Computed values

crystal	symmetry	system	theory	remark	result
Pt3TeS2Se3	Cm	-3% uniaxial strain along [010]	HSE12s	-	calculated band gap 0.31 eV
tetragonal LaNiSiN	P4/nmm	-	PET-OMAD-S (machine-learned potential)	-	bulk modulus 127 GPa
hexagonal BaHOBr	P63mc	-	LAK	-	volume 24.1 Å³/atom
orthorhombic InAlPSb	Pmm2	-	PBEsol+D3(BJ)	-	volume 26.2 Å³/atom
rhombohedral Ca2AgPt3	R-3m	-	r2SCAN	without LO-TO splitting	highest zone-center phonon frequency 234 cm-1
orthorhombic SrYSi2	Amm2	-	r2SCAN	-	density of states within about 0.4 eV of the Fermi level 0.546 states/eV per atom; energy of mixing from YSi and SrSi in the Cmcm structure 107.6 meV/atom
rhombohedral Ga5N2As3	R3m	12 GPa	r2SCAN	-	lattice constant a 3.557 Å; lattice constant c 44.24 Å; density 6.181 g/cm³; mean distance to the nearest neighbour 2.114 Å; shortest distance from Ga to its first shell of neighbours 1.903 Å; longest distance from Ga to its first shell of neighbours 2.356 Å
tetragonal Cu4TiTe4	I-42m	4 GPa	TPSS	-	calculated band gap 0.91 eV
Cd3HgZn3S7	R3m	-	SCAN+rVV10	doubtful: it includes the strain energy of another functional's geometry	formation energy -0.75 eV/atom
rhombohedral CaHgO2	R-3m	+4.5% axial strain in the [11-20] direction	r2SCAN	-	energy relative to the unstrained cell 7.622 meV/atom; uniaxial stress, positive in tension 3.212 GPa
AgTlGeH6	P312	-	r2SCAN+SOC	-	density of states within about 0.2 eV of the Fermi level 0.075 states/eV per atom
tetragonal Hf2ZrTa3Cu2	I4mm	-	r2SCAN	-	density of states within about 0.4 eV of the Fermi level 0.910 states/eV per atom; highest zone-centre vibration of the computed cell 198.4 cm⁻¹; energy of mixing from HfZr2Cu and HfTa2Cu in the P4/mmm structure 35.95 meV/atom